Compound & Symmetry & Case & Method & Computed energy gap [eV] & measured \\
\hline
Tl₂Au(101) & I4/mcm & film thickness 4.4 Å & DFT-r2SCAN & 0.0 & bulk Tl2Au (CuAl2 type (C16), metastable, I4/mcm): band gap = 0 eV (a metal, no gap) \\